Computed values

| formula | functional | remark | result |
|---|---|---|---|
| a single Au adatom at an A step (with a square microfacet) of Ir(111) | transition-state theory on RPBE with r2SCAN+rVV10's prefactor | the same calculation in r2SCAN+rVV10 missed its lab check on barriers; only a scale, as the barrier is under 3 kT | terrace hopping rate per path at 400 °C 1.1e+11 s⁻¹ |
| lone Pd adatom at a B-type step edge on the Pd(111) surface | transition-state theory on r2SCAN+rVV10 with PBEsol's prefactor | this method missed its lab check on barriers; the slab's magnetism may be an artefact | terrace hopping rate per path at 25 °C 1.2e+10 s⁻¹; terrace hopping rate per path at 100 °C 3.3e+10 s⁻¹ |
| a single Zn adatom at a B step (with a triangular microfacet) of Ru(0001) | transition-state theory on PBEsol | the same calculation in r2SCAN+rVV10 missed its lab check on barriers | terrace hopping rate per path at 25 °C 3.1e+10 s⁻¹; terrace hopping rate per path at 100 °C 7e+10 s⁻¹ |
| a single Ag adatom at a B step (with a triangular microfacet) of Au(111) | transition-state theory on PBEsol with r2SCAN+rVV10's prefactor | the same calculation in r2SCAN+rVV10 missed its lab check on barriers | terrace hopping rate per path at 25 °C 5e+10 s⁻¹ |